First-principles data

With HSE06 ΔSCF on r2SCAN geometries, we obtain for an In atom (with a share of the trapped electrons; neighbours O at 2.16, 2.16, 2.22 and 2.24 Å; nearest metal Ga at 2.92 Å; 2.13 Å from the defect) at an O vacancy (charge 0; the missing O was bonded to 1 In and 2 Ga; nearest metals Ga at 2.0 Å, In at 2.1 Å, Ga at 2.3 Å, In at 2.4 Å and In at 3.2 Å) in amorphous In-Ga oxide (In:Ga = 2:1) (remark: not checked against measurements; a learned potential made the glass) a core-level In 3d binding-energy shift (relative to its element's mean in the defect-free film) of -0.29 eV. With B2GP-PLYP-D3(BJ)//ωB97X-D3(BJ), we obtain for H⁺ fragment ion production via e⁻ + MoH2Cl → MoHCl + H⁺ + 2e⁻ in the gas phase (remark: not checked against measurements) a thermochemical threshold energy at 0 K of 15.98 eV. Calculations on cyclo[CCHCH(O)CHCHCH]* + O* → cyclo[CCCH(O)CHCHCH]* + OH* on Mo(110) with harmonic transition-state theory on RPBE//rev-vdW-DF2 yield a log10 of the forward rate constant in s⁻¹ (200 °C, per site at unit coverages) of -6.6, a log10 of the forward rate constant in s⁻¹ (300 °C, per site at unit coverages) of -3.2, a log10 of the forward rate constant in s⁻¹ (400 °C, per site at unit coverages) of -0.8 and a log10 of the backward rate constant in s⁻¹ (300 °C, per site at unit coverages) of 6.0. Calculations on Mo at the Zr position in t-ZrO2 with r2SCAN meta-GGA yield a distance from the Mo atom to its nearest neighbour, O (charge -1) of 2.10 Å and a displacement of the Mo atom from the lattice site (charge -1) of 0.00 Å. Calculations on the reaction Ru(cymene)(chd) → Ru(cymene)* + chd* (with further changes of bonds; Ru(cymene)(chd) = (1,3-cyclohexadiene)(p-cymene)ruthenium) on clean (001) surface of C54-type TiSi2 (1.57 nm² cell, gas at 10 Pa) with transition-state theory on optB88-vdW//r2SCAN+rVV10 (remark: r2SCAN+rVV10 missed its lab check on sticking probabilities; a higher saddle may lie on the way; crowded by its periodic images; its electronic state is in doubt; other bonds change too; the adsorbed molecule has a nearly broken bond; the slab has a lower form; with estimated vibrations) yield a log10 of the net rate per site in s⁻¹, ignoring competing reactions (150 °C) of 4.2, a log10 of the net rate per site in s⁻¹, ignoring competing reactions (250 °C) of 4.1, a log10 of the net rate per site in s⁻¹, ignoring competing reactions (350 °C) of 4.1 and a log10 of the net rate per site in s⁻¹, ignoring competing reactions (450 °C) of 4.0. Calculations on gaseous Y(SiH3)Cl2⁺ (doublet, cation of: dichloro(silyl)yttrium) with ωB97X-D3(BJ) yield a Hirshfeld charge on the Y atom of 1.05 e, a Hirshfeld charge on the silyl ligand of 0.32 e, a Hirshfeld charge on each Cl atom of -0.19 e, a Hirshfeld spin population on the Y atom of 0.28, a Hirshfeld spin population on the silyl ligand of 0.71 and a Hirshfeld spin population on each Cl atom of 0.01. With transition-state theory on HSE06-D3(BJ)//r2SCAN+rVV10, we obtain for the reaction C6H4N3* + H2O → benzotriazole + OH* at a full inhibitor layer of benzotriazole (bound by benzotriazole + NH2* → C6H4N3* + NH3; 3.4 per nm²) on a-Si3N4 slab terminated by NH2 (4.3 nm⁻²) and NH (4.3 nm⁻²) (1.16 nm² cell, gas at 10 Pa) (remark: r2SCAN+rVV10 missed its lab check on layers' densities and losses; its edge-sharing tetrahedra may be unusually reactive; one patch of a glass that a learned potential made; the saddle covers only part of the step; the slab has a lower form; the top comes before the co-reactant splits) a Arrhenius activation energy of the reaction from the adsorbed state (250 °C) of 1.81 eV, a log10 of the rate constant of the reaction from the adsorbed state in s⁻¹ (250 °C) of -6.2, a log10 of the reverse rate constant in s⁻¹ (250 °C) of -6.6 and a log10 of the reaction probability per collision (250 °C) of -17.6. Calculations on the reaction Ir(acac)* + O* → Ir* + CH3C(O)2CHC(CH3)O* on Ir(111) (acac: acetylacetonate) with harmonic transition-state theory on rev-vdW-DF2 (remark: this method missed its lab check on barriers; the saddle is only one stage's, and another may be higher; DFT didn't follow the whole path) yield a log10 of the forward rate constant in s⁻¹ (200 °C, per site at unit coverages) of -4.0, a log10 of the forward rate constant in s⁻¹ (300 °C, per site at unit coverages) of -0.9, a log10 of the forward rate constant in s⁻¹ (400 °C, per site at unit coverages) of 1.3 and a log10 of the backward rate constant in s⁻¹ (300 °C, per site at unit coverages) of 6.0. With DFT (PBEsol), we obtain for the yttrium ruthenium silicide YRu2Si2 in #139 (r2SCAN structure) a product ρλ of resistivity and mean free path (constant mean free path, along a) of 16.0 ×10⁻¹⁶ Ω m², a product ρλ of resistivity and mean free path (constant mean free path, along c) of 9.44 ×10⁻¹⁶ Ω m² and a product ρλ of resistivity and mean free path (constant mean free path, from the conductivity's mean over directions) of 13.0 ×10⁻¹⁶ Ω m². Calculations on Ga-substituted wurtzite Al0.75Sc0.25N (8.33% cation-site substitution) ((0001) film at +2% biaxial strain, one quasi-random Al32Sc12Ga4N48 cell) with DFT-LDA (remark: the same calculation in r2SCAN+rVV10 missed its lab check) yield an electromechanical coupling kt² of 28.3 %. With HSE06 hybrid DFT, we obtain for a near-interface V_O at the cation-terminated In0.5Ga0.5As(001)/Al2O3 interface (0.8 Å into the amorphous Al2O3 from interface 2, the lower cation-terminated (001) face of In0.5Ga0.5As against Al2O3, at a site bonded to 1 Al + 1 Ga + 1 In) (remark: one site in one model; this method missed its lab check) an isotropic In-115 hyperfine coupling of the atom with the most spin (charge state +1) of 2478.4 MHz. With PBE0-D3(BJ)//ωB97X-D3(BJ), we obtain for F⁺ fragment ion production via e⁻ + CoOF2 → CoOF + F⁺ + 2e⁻ in the gas phase (remark: not checked against measurements) a thermochemical threshold energy at 0 K of 20.02 eV. With r2SCAN+rVV10, we obtain for a Pca2_1 Hf0.5Zr0.5O2 (010) slab in vacuum (6 cation layers) (polar axis c, Hf and Zr in alternate planes, with 2 HCl taken up on each face per 27 Å² cell) (remark: not checked against measurements) an effective coordination number in cation layer 1 (counted from the surface, mean of both faces) of 6.7, an effective coordination number in cation layer 2 (counted from the surface, mean of both faces) of 6.8 and an effective coordination number in cation layer 3 (counted from the surface, mean of both faces) of 6.8. Calculations on Pca21-phase ZrO2 with yttrium on 6.25% of its cation sites, 1.56% of its O sites vacant to compensate and a further 1.56% vacant without compensation (stress-free, one quasi-random Zr30Y2O62 cell, lowest unconstrained path found for polarization reversal in 32 formula units) with HSE06 on r2SCAN+rVV10 geometries (remark: not checked against measurements; a path that begins at a vacancy wasn't tried) yield a switching barrier of 33.3 meV per formula unit. With r2SCAN+rVV10, we obtain for the band of the bend of SiH bonded to three C (2 modes per cell) at the reacting site before the step Cl* + H* → HCl(g) (at two neighbouring top atoms (Si-Cl and Si-H)) on otherwise hydrogen-covered (0001) face of 4H-SiC (1.0 nm² cell) (remark: less sure, as it couples to atoms that were held) a harmonic wavenumber (intensity-weighted mean) of 792 cm-1 and a harmonic wavenumber with D in place of H of 596 cm-1. With rev-vdW-DF2, we obtain for Ag_4 on fully CH3-terminated Si(111) (one CH3 on each top Si atom) (unreacted with the surface) (remark: the same calculation in r2SCAN+rVV10 missed its lab check; the flat form may be barely stable, or a saddle) an energy of the heaped or upright form less the flat-lying form of -0.10 eV. With r2SCAN meta-GGA, we obtain for HfO2, tetragonal, S.G. P42/nmc, cation sites 6.25% Lu and 6.25% Nb (stress-free, one quasi-random Hf28Lu2Nb2O64 cell) (remark: not checked against measurements; the tetragonal cell is distorted, and is tetragonal only on average) a calculated band gap (counting any defect levels) of 3.78 eV. Calculations on the NH2⁻ + O dissociation channel of electron attachment to an isolated H2NO molecule with r2SCAN-D4//ωB97X-D3(BJ) (remark: not checked against measurements) yield a thermochemical threshold energy at 0 K of 3.39 eV. Calculations on Pt in place of one Si atom 4.2 Å below the Si-terminated TaSi2(10-12) surface with BEEF-vdW on rescaled rev-vdW-DF2 geometries (remark: the same calculation in rev-vdW-DF2 missed its lab check on pure metals) yield a substitution energy (Pt taken from solid Pt, Si returned to solid Si) of 1.03 eV. With r2SCAN+rVV10 + SOC, we obtain for substitutional Ni on the Mo site in freestanding 2H-MoSe2 monolayer (remark: its spin or shape changed in this method; such values missed their lab check) a transition level above valence band (+1/0) of 0.00 eV, a transition level below conduction band (+1/0) of 1.47 eV, a transition level relative to the vacuum level (+1/0) of -5.48 eV, a transition level above valence band (0/-1) of 0.99 eV, a transition level below conduction band (0/-1) of 0.47 eV and a transition level relative to the vacuum level (0/-1) of -4.49 eV. Calculations on a Zn atom (neighbours O at 1.87 and 1.95 Å; H at 1.96 Å; nearest metal Ga at 2.54 Å; 1.85 Å from the defect) at an O vacancy holding one H (charge 0; as H on metal; the missing O was bonded to 1 Ga and 2 Zn; nearest metals Zn at 1.9 Å, Ga at 1.9 Å, Zn at 2.2 Å, Ga at 2.8 Å and Zn at 2.9 Å) in amorphous-phase InGaZnO4 with r2SCAN meta-GGA (remark: not checked against measurements; a learned potential made the glass; the structure isn't a minimum in HSE06; the isotropic part lacks core polarization; this form is never the stable one in HSE06) yield an isotropic ⁶⁷Zn hyperfine coupling of 308 MHz, a principal ⁶⁷Zn hyperfine value (smallest in size) of 293 MHz, a principal ⁶⁷Zn hyperfine value (middle in size) of 298 MHz and a principal ⁶⁷Zn hyperfine value (largest in size) of 334 MHz. Calculations on a Zn atom (bonded to 4 O; 2.90 Å from the defect) at an O vacancy holding one H (charge -1; as H on metal; the missing O was bonded to 2 Ga and 2 Zn; nearest metals Ga at 1.5 Å, Ga at 1.6 Å, Zn at 1.9 Å, Zn at 2.4 Å and Zn at 2.9 Å) in amorphous gallium zinc oxide with an atomic Ga:Zn ratio of 1:1 with r2SCAN meta-GGA (remark: such values missed their lab check; a learned potential made the glass; metals trap two of the electrons, and in HSE06 such forms are almost never as stable as charge +1) yield a quadrupole coupling C_Q of ⁶⁷Zn of 23.1 MHz and a field-gradient asymmetry η of 0.80. Calculations on a Cl atom (bonded to Si; one of 2 alike) of intact adsorbed SiHCl3 on Al2O3(0001) (α phase, clean surface) (coverage 0.73 per nm²) with r2SCAN on r2SCAN+rVV10 geometries (remark: at best metastable, as a reacted form is lower; a bond of the surface opens) yield a Bader charge of Cl (ground state) of -0.72 e, a Bader charge of Cl (with the core hole, counting its charge) of 0.03 e and an adsorbate's gain of Bader electrons with the core hole (which overstates the charge transfer) of 0.14. Calculations on the dissociation of adsorbed CH2CHCHCH into adsorbed CH2CHCHC and H on Rh(111) with harmonic transition-state theory on RPBE//rev-vdW-DF2 yield a log10 of the forward rate constant in s⁻¹ (200 °C) of 9.6, a log10 of the forward rate constant in s⁻¹ (300 °C) of 10.3, a log10 of the forward rate constant in s⁻¹ (400 °C) of 10.7 and a log10 of the backward rate constant in s⁻¹ (300 °C, per site at unit coverages) of 8.2.